Computed values

DFT (r2SCAN) gives VGeSi [F222] a volume of 13.5 Å³/atom.